We ran HSE06 on a defect pair of a Si-on-La substitution and H in an interstitial position in hexagonal lanthanum oxide (P-3m1) (charge +1, spin 1/2, about C1 symmetry, nucleus: La with 7 O at 2.32 to 2.86 Å, 3.79 Å from the atom with the most spin) (remark: hardly checked against measurements for such a metal; this charge is never the stable one; probably depends on the cell's size; the orbital term is left out, and may be large; the isotropic part lacks core polarization) and found that its isotropic ¹³⁹La hyperfine coupling a is 84.6 MHz and its axial ¹³⁹La hyperfine coupling b (A∥ = a + 2b) is 4.59 MHz.